First-principles data

Within DFT (r2SCAN), a Zn atom (bonded to 4 O; 3.38 Å from the defect) at an O vacancy holding one H (charge +1; as H on metal; the missing O was bonded to 3 In; nearest metals In at 1.9 Å, In at 2.1 Å, In at 2.1 Å, Zn at 3.2 Å and Zn at 3.4 Å) in amorphous InGaZnO4 with a low mass density of 4.75 g cm⁻³ (remark: not checked against measurements; a learned potential made the glass; without the cell's charged background, about 0.2 eV higher per unit of positive charge; with the core hole its sign may differ) is found to have an initial-state Zn 1s binding-energy shift (relative to its element's mean in the defect-free film) of 0.27 eV and an initial-state Zn 1s binding-energy shift (relative to the same atom without the defect) of -0.11 eV.